| Crystal | Symmetry | Case | observed | Method | Result |
|---|---|---|---|---|---|
| monoclinic Ba2SiTe4 | P21/m, No. 11 | - | density 5.22 g/cm³ (monoclinic) | r²SCAN+rVV10 | D_calc 5.20 g cm⁻³; signed distance to the hull of all other phases (positive above) 3 meV/atom; cohesive energy per atom 4.04 eV per atom |
| rhombohedral Nb2W4Ni6P11S2 | R3m, No. 160 | spin polarization neglected | - | r²SCAN | D_calc 7.83 g cm⁻³; cohesive energy per atom 5.26 eV per atom; density of states at the Fermi level 0.372 per eV per atom |
| Ge2Ir4O3 | P-1 | no spin | - | r²SCAN | D_calc 12.29 g cm⁻³; cohesive energy per atom 5.75 eV per atom; density of states at the Fermi level 0.425 per eV per atom |
| Ba2NiF6 | I4/mmm | - | - | r²SCAN+U+rVV10 | D_calc 5.65 g cm⁻³; signed distance to the hull of all other phases (positive above) 11 meV/atom |
| orthorhombic Ni3GaSb | Pnma, No. 62 | - | Ni3GaSb (ε, hexagonal, P63/mmc): density 8.56 g/cm³ (calculated from lattice parameters, X-ray density) | HSE | D_calc 8.81 g cm⁻³; signed distance to the hull of all other phases (positive above) 9 meV/atom |
| monoclinic YV3O9 | C2/c, No. 15 | - | - | r²SCAN | D_calc 2.69 g cm⁻³; signed distance to the hull of all other phases (positive above) 33 meV/atom; cohesive energy per atom 6.18 eV per atom |
| tetragonal CaIrSi | P4/nmm, No. 129 | - | - | GGA-PBEsol | D_calc 7.48 g cm⁻³; signed distance to the hull of all other phases (positive above) 7 meV/atom; density of states at the Fermi level 0.51 per eV per atom |
| Ca7La4Ge6 | C2/m | - | - | r²SCAN | D_calc 4.22 g cm⁻³; signed distance to the hull of all other phases (positive above) 71 meV/atom; cohesive energy per atom 3.86 eV per atom; density of states at the Fermi level 0.21 per eV per atom |
| tetragonal SrCu2O2 | I41/amd, No. 141 | - | density 5.54 g/cm³ (single crystal, X-ray density, X-ray diffraction) | r²SCAN+rVV10 | D_calc 5.71 g cm⁻³; signed distance to the hull of all other phases (positive above) 41 meV/atom; cohesive energy per atom 4.73 eV per atom |
| Heusler Rh2MnSn | - | - | - | r²SCAN | D_calc 10.31 g cm⁻³; cohesive energy per atom 4.94 eV per atom; density of states at the Fermi level 0.29 per eV per atom |
| cubic Cu3Ge | Pm-3m, No. 221 | - | - | r²SCAN | D_calc 8.82 g cm⁻³; cohesive energy per atom 3.86 eV per atom; density of states at the Fermi level 0.296 per eV per atom |
| orthorhombic TaO(AsO4) | Pca21, No. 29 | - | - | r²SCAN | D_calc 5.29 g cm⁻³; signed distance to the hull of all other phases (positive above) -58 meV/atom; cohesive energy per atom 5.80 eV per atom |
| cubic Y2Ir6Si | Fm-3m, No. 225 | - | - | r²SCAN | D_calc 15.03 g cm⁻³; signed distance to the hull of all other phases (positive above) 136 meV/atom; cohesive energy per atom 6.85 eV per atom; density of states at the Fermi level 0.48 per eV per atom |
| tetragonal Sr2[B(OH)4](PO4) | I-4, No. 82 | - | - | r²SCAN | D_calc 3.50 g cm⁻³; signed distance to the hull of all other phases (positive above) -4 meV/atom; cohesive energy per atom 5.14 eV per atom |
| orthorhombic V9Hg2B16 | Immm, No. 71 | - | - | r²SCAN | D_calc 7.07 g cm⁻³; signed distance to the hull of all other phases (positive above) 85 meV/atom; cohesive energy per atom 5.92 eV per atom; density of states at the Fermi level 0.41 per eV per atom |
| BaPdAs | P213 | - | - | r²SCAN | D_calc 6.77 g cm⁻³; signed distance to the hull of all other phases (positive above) 6 meV/atom; cohesive energy per atom 4.06 eV per atom; density of states at the Fermi level 0.28 per eV per atom |
| tetragonal HfTi2ZnGa6Al2 | P4/mmm, No. 123 | - | - | r²SCAN | D_calc 7.19 g cm⁻³; signed distance to the hull of all other phases (positive above) 50 meV/atom; cohesive energy per atom 3.83 eV per atom; density of states at the Fermi level 0.41 per eV per atom |
| tetragonal Ba3SiTe5 | I4/mcm, No. 140 | - | - | r²SCAN | D_calc 5.31 g cm⁻³; signed distance to the hull of all other phases (positive above) 53 meV/atom; cohesive energy per atom 3.87 eV per atom |
| PtGe | Cmc21 | - | - | r²SCAN | D_calc 13.01 g cm⁻³; cohesive energy per atom 5.22 eV per atom; density of states at the Fermi level 0.36 per eV per atom |
| tetragonal Ni5Be4Te | P4/nmm, No. 129 | - | - | r²SCAN | D_calc 6.67 g cm⁻³; cohesive energy per atom 4.47 eV per atom; density of states at the Fermi level 0.40 per eV per atom |
| orthorhombic Ti6RhGa | Pmna, No. 53 | - | - | r²SCAN | D_calc 5.99 g cm⁻³; signed distance to the hull of all other phases (positive above) 10 meV/atom; cohesive energy per atom 4.96 eV per atom; density of states at the Fermi level 0.82 per eV per atom |
| tetragonal HfPt5Si | P4/mmm, No. 123 | - | - | r²SCAN | D_calc 17.60 g cm⁻³; cohesive energy per atom 6.49 eV per atom; density of states at the Fermi level 0.171 per eV per atom |
| tetragonal Ta3S2 | I4/mmm, No. 139 | - | - | r²SCAN+D4 | D_calc 11.46 g cm⁻³; signed distance to the hull of all other phases (positive above) 144 meV/atom; density of states at the Fermi level 0.35 per eV per atom |
| hexagonal WRe2Ni9 | P63/mmc, No. 194 | - | - | r²SCAN | D_calc 13.03 g cm⁻³; signed distance to the hull of all other phases (positive above) 129 meV/atom; cohesive energy per atom 5.33 eV per atom; density of states at the Fermi level 0.90 per eV per atom |